Calculations on the (010) face of monoclinic yttrium indium gallium nitride (YIn2GaN4) (space group Cm) (d_slab = 5.4 Å) with r2SCAN+D3(BJ) yield an electron affinity of 3.8 eV.
Calculations on a 2D form of monoclinic W2MoS3Se3 (space group Cm) (2-layer slab) with PBE+D3(BJ) (remark: doubtful) yield an electron affinity of 4.2 eV.